Computed values

We ran r2SCAN on Sc2InAlN4 (space group P2/m) (remark: doubtful: two programs disagree under PBEsol) and found that its directional harmonic mean hole mass ⟨1/mh*⟩⁻¹ is 0.486 m_0. We ran BEEF-vdW on Cd5SSe4 (space group I4/mmm) and found that its density of states within about 0.2 eV of the Fermi energy is 0.291 states/eV per atom.